When AuTi₄N₂S [P-6m2, #187] is calculated with DFT-r2SCAN, the shear modulus is 91.9 GPa, the Young's modulus is 238 GPa, the lateral contraction ratio ν is 0.29, the crystal density is 7.31 g/cc, the bulk modulus B is 190 GPa and the universal anisotropy index A^U is 0.02.

We ran DFT-r2SCAN on Y4MgZn2Ga [R-3m] and found that its shear modulus is 35.0 GPa, its Young's modulus is 88.1 GPa, its lateral contraction ratio ν is 0.26, its crystal density is 5.06 g/cc, its bulk modulus B is 60.3 GPa and its universal anisotropy index A^U is 0.55.